Simulation summary

When the neutral Hf_{i} defect in monoclinic HfZrS2Se2 [P2/m] (24-atom host supercell, chemical potentials taken from the elemental phases) is calculated with r2SCAN+rVV10 (remark: doubtful: it includes the strain energy of another functional's geometry), the defect formation energy is -1.49 eV.

When NiAu2Sb6 [P-31m] is calculated with PBEsol+DMFT, the largest lasting moment of a d shell in the paramagnet is 0.046 μB and the largest instantaneous moment of a d shell is 0.968 μB.

We ran r2SCAN meta-GGA on Hf substituting for La (site 1 of 2) in LaAlGe [P63/mmc] (1 in 12) and found that its substitution energy is 2.45 eV.

When the neutral V_{Ge} defect (site 4 of 7) in monoclinic ordered Ge0.875Si0.125 [Pm] (32-atom supercell) is calculated with HSE06 hybrid DFT, the theoretical gap between filled and empty levels is 0.000 eV.

We ran r2SCAN+D3(BJ) on monoclinic HfTaS2Se2 [Cm] and found that its density of states within about 0.4 eV of the Fermi level is 0.323 states/eV per atom.

We ran r2SCAN meta-GGA on the P_{N} defect in rhombohedral LaZrN2 [R-3m] (on 1 of 14 sublattice sites) and found that its density of states within about 0.4 eV of the Fermi level is 0.272 states/eV per atom.

We ran DFT-LDA on the tetragonal ZrPd2In (110) surface [P4/mmm] (9.6 Å slab) (remark: doubtful: it includes the strain energy of another functional's geometry) and found that its surface energy is 1.26 J/m2.

When the (010) surface of Bi2Te2Se [P21/m] (6.5 Å film) is calculated with DFT-LDA (remark: doubtful: it includes the strain energy of another functional's geometry), the surface energy is 0.49 J/m2.